First-principles data

optB88-vdW//rev-vdW-DF2 run on loss of one I atom from adsorbed SiH₂I₂ to the surface, forming SiH₂I* and I*, on Si-terminated MoSi₂(112) in the tetragonal phase (remark: the same calculation in rev-vdW-DF2 missed its lab check) finished: transition-state energy relative to the adsorbed reactant = 0.23 eV, transition-state energy referenced to the vapour-phase reactant = -0.48 eV
RPBE on rescaled rev-vdW-DF2 geometries run on one antimony atom incorporated on the cobalt sublattice of CoSi₂ at 3.8 Å below the silicon-terminated (111) face (remark: the same calculation in rev-vdW-DF2 missed its lab check on pure metals; the thin clean slab is slightly more stable with its upper planes slid; metastable, as a structure with a displaced host atom lies lower) finished: formation energy of substitutional Sb on the Co site relative to SbH₃(g) − 3/2 H₂(g) and ferromagnetic Co(s) = 2.57 eV
binary-encounter-Bethe (BEB) theory on Hartree-Fock orbitals with an ωB97M-V threshold run on gaseous RhI2, name: rhodium diiodide (remark: not checked against measurements; Hartree-Fock's electronic state may differ from DFT's; a ground state's spin is unsure) finished: electron-impact ionisation rate coefficient for Maxwellian electrons at kT = 2 eV = 8.2e-16 m³/s, electron-impact ionisation rate coefficient for Maxwellian electrons at kT = 3 eV = 5.7e-15 m³/s, electron-impact ionisation rate coefficient for Maxwellian electrons at kT = 5 eV = 3.1e-14 m³/s, electron-impact ionisation rate coefficient for Maxwellian electrons at kT = 10 eV = 1.3e-13 m³/s
HSE06 on r²SCAN geometries run on amorphous In-Zn-O with In:Zn = 1:3, O atom (bonded to 1 In and 3 Zn; 3.40 Å from the defect) at interstitial H (charge -1; as H on metal; nearest metals Zn at 1.6 Å, Zn at 1.8 Å, Zn at 1.8 Å, Zn at 2.5 Å and Zn at 3.3 Å) (remark: such values missed their lab check; a learned potential made the glass; usually not the lowest form at this charge) finished: ¹⁷O NMR quadrupolar coupling parameter C_Q = 2.73 MHz
ωB97M-V/SMD//B3LYP-D4 run on aqueous cleavage of the Ga-O bond of Ga(OH)2(H2O)-OSi(OH)3 (a cluster model of a silicate of Ga) by water, hydrolysis in pure H₂O, 3 explicit waters in addition to the reactants (remark: this method missed its lab check; no saddle was found, so a constrained structure stands in for it; includes the metal's uptake of water; the metal may hold too few waters; forms with a further bridge, which can be much lower, were left out) finished: transition-state electronic energy for Ga–O bond cleavage relative to separated reactants = -38.4 kJ/mol
DD-RSH-CAM run on 2H-WS₂ (space group No. 194), Tiᵢ (remark: a lower state may be missing; a less sure level; may be too deep; less sure for a partly filled d or f shell; a charge may not be stable; this method missed its lab check) finished: transition level ε(0/1+) measured from the VBM = 1.42 eV, transition level ε(0/1+) measured down from the CBM = 0.20 eV
r²SCAN + a Boltzmann size-effect model run on CaNi2Si (space group P63/mmc), averaged over orientations, single crystal with fully diffuse surfaces (remark: not checked against measurements; its bulk resistivity comes from a calculation that missed its lab check) finished: ρ(295 K) of a square wire, w = h = 5 nm = 59.9 micro-ohm cm, ρ(295 K) of a square wire, w = h = 10 nm = 38.9 micro-ohm cm, ρ(295 K) of a square wire, w = h = 20 nm = 28.4 micro-ohm cm, ρ(295 K) of a square wire, w = h = 50 nm = 22.4 micro-ohm cm
ωB97M-V//ωB97X-D3(BJ) run on gaseous MoH2F2, name: difluorodihydridomolybdenum (remark: a ground state's spin is unsure) finished: Mo 4d contribution to the orbital occupied by the extra electron at the optimized anion geometry = 77 %, F 2p contribution to the orbital occupied by the extra electron at the optimized anion geometry = 13 %, H 1s contribution to the orbital occupied by the extra electron at the optimized anion geometry = 5 %, weight of the relaxed anion's excess-electron orbital outside the span of the occupied free-atom shells = 4 %, r_rms (added-electron orbital, anion at its optimized geometry) = 1.4 angstrom
LAK on r²SCAN geometries run on heavily antimony-doped 3C-SiC (F-43m, doping concentration 1.8×10²¹ cm⁻³, 3.7% Si-site substitution), periodic neutral impurities, r2SCAN lattice of the undoped host, spin-orbit coupling neglected (remark: the same calculation in HSE06 missed its lab check) finished: Fermi level with the valence band maximum set to zero = 2.741 eV, optical effective mass of electrons m*_opt = 0.387 m_0, intraband plasma frequency = 2.53 eV
r²SCAN+rVV10 run on monoclinic (P21/c) HfO2 with Gd on 6.25% of the cation sites and compensating vacancies on 1.56% of the O sites, clamped to the polar phase's (001) plane at 0% biaxial strain, in its own lowest orientation, one quasi-random Hf30Gd2O63 cell finished: average QTAIM atomic charge of Gd = 2.20 e, average QTAIM atomic charge of Hf = 2.72 e, average QTAIM atomic charge of O = -1.36 e
transition-state theory on optB88-vdW//r²SCAN+rVV10 (no better than guessing on published processes) run on bare TiN(100) compared with a-Si₃N₄ terminated by 4.3 NH₂ and 4.3 NH groups per nm², initial uptake of tricarbonyl(trimethylenemethane)ruthenium after the inhibitor benzenethiol (100 Pa; a full layer wherever it stays), under 10 Pa of precursor (remark: r2SCAN+rVV10 missed its lab check on sticking probabilities; first steps on ideal surfaces, not a film's selectivity; one patch of a glass that a learned potential made; the limits are for a further step that takes 1 s or no time; the slab has a lower form; this approach missed its lab check on selectivity; uptake on TiN(100) is rough) finished: lower end of the estimated range of log10 of the TiN(100) versus Si₃N₄ uptake-rate ratio at 150 °C = -9.1, lower end of the estimated range of log10 of the TiN(100) versus Si₃N₄ uptake-rate ratio at 250 °C = -7.7, lower end of the estimated range of log10 of the TiN(100) versus Si₃N₄ uptake-rate ratio at 350 °C = 10.8, upper limit of log10 of the uptake rate on TiN(100) over that on Si₃N₄ at 150 °C = -1.4, upper limit of log10 of the uptake rate on TiN(100) over that on Si₃N₄ at 250 °C = -0.1, upper limit of log10 of the uptake rate on TiN(100) over that on Si₃N₄ at 350 °C = 12.7
scalar-relativistic r²SCAN run on two-atom system of uncharged Pd and Tl in free space, lowest electronic state located, positive if the negative end points away from Tl finished: dipole moment at R = 1.5 Å = 1.17 D, dipole moment at R = 1.6 Å = 1.16 D, dipole moment at R = 1.8 Å = 0.96 D, dipole moment at R = 2 Å = 0.77 D, dipole moment at R = 2.2 Å = 0.85 D, dipole moment at R = 2.4 Å = 1.09 D
PBEsol ΔSCF on r²SCAN+rVV10 geometries run on OH-terminated m-HfO₂(1̄11) (terminal OH: 2.3 nm⁻², bridging OH: 2.3 nm⁻²), O atom (in C6H18HfN3O3; bonded to 2 O) of the adsorbed product of the step O-Hf(NMe2)3* + O3 → O-Hf(NMe2)2(NMeCH2-OOOH)* (earlier: Hf(NMe2)4 binds at O-H and loses NMe2 as HNMe2), coverage = 0.76/nm2 (remark: not checked against measurements; the product may have lower forms; less sure, as electrons probably drifted into a level that the hole pulls down) finished: core-level O 1s binding-energy shift (relative to O bonded to 2 O in gaseous O3) = -7.91 eV
HISS run on Ga1 In1 O4 Zn1 (space group No. 10), Cr_Ga, no cation disorder, net spin moment per supercell 1 μB in charge state +2 and 2 μB in charge state +1 (remark: such values missed their lab check) finished: E_em for electron capture at q = +2 (vertical, if radiative) = 2.32 eV, vertical photoionization energy for hole emission from charge state +2 = 1.73 eV
ωB97M-V//ωB97X-D3(BJ) run on the gas-phase ion-pair formation e⁻ + Rh(C5Me5)(C2H4) → Rh(C2H4)⁺ + C5Me5⁻ + e⁻ (remark: not checked against measurements) finished: E_th (thermochemical, 0 K) = 8.90 eV
optB88-vdW on rev-vdW-DF2 geometries run on bare Cu(100), ordered monolayer of the phosphonic acid C18H39O3P (R-PO(OH)2 → RPO3* + H2, R = octadecyl), 3.94 molecules per nm², 1 per cell (remark: not checked against measurements; noisy by about 0.05 eV) finished: Φ_bare = 4.82 eV